DFT results

We ran GGA-PBEsol on the (100) surface of CaSc2Zn9 (C2/m) (12.8 Å film) and found that its vacuum work function is 3.9 eV.
When the (10-10) surface of Rh2RuZr3 (P-3m1) (15.9 Å film) is calculated with rMS-RPBEl, the vacuum work function is 3.5 eV.